Computed values

Crystal & Space group & System & Functional & Result \\
\hline
orthorhombic ordered Sn0.5Ge0.5Sc2Te4 & C222, no. 21 & +2% (001) biaxial strain & PBE & cell parameter a 8.614 Å; cell length b 12.11 Å; lattice constant c 8.331 Å; theoretical density 5.321 g/cm3; nearest-neighbor distance averaged over all atoms 2.930 Å; minimum first-shell distance around Ge 2.917 Å \\
rhombohedral ordered Zn0.5Hg0.5Se0.5Te0.5 & R3m, no. 160 & - & SevenNet-0 (machine-learned potential) & formation enthalpy -0.36 eV per atom \\
Cs2PbSnBr6 & P4/m & at 4 GPa & HSEsol & calculated minimum direct band gap 0.687 eV \\
monoclinic HfPtPd2Ge2 & P2/m, no. 10 & - & PET-OMAD-S (machine-learned potential) & bulk elastic modulus 153 GPa \\
cubic Li2AgCd & F-43m, no. 216 & - & rev-vdW-DF2 & V/N 17.6 Å3/atom \\
orthorhombic Mg3SeTe2 & Imm2, no. 44 & +3% axial strain along [100] at fixed cross-section & PBEsol & nearest-neighbor distance averaged over all atoms 2.673 Å; minimum first-shell distance around Mg 2.594 Å; longest Mg–X distance (X = first-shell neighbor) 2.810 Å \\
trigonal GaAl2P2N & P3m1, no. 156 & - & PBE & V/N 17.3 Å3/atom \\
rhombohedral Mn2NiAuSb2 & R3m, no. 160 & -1% (0001) biaxial strain & PBE & average DOS within approximately ±0.2 eV of the Fermi level 0.258 states/eV per atom; electron spin polarization in an energy window around EF 38.44 %; largest on-site spin moment 4.038 μ_B; strain energy 1.851 meV atom⁻¹; ⟨σ∥⟩ (tension positive) -1.401 GPa \\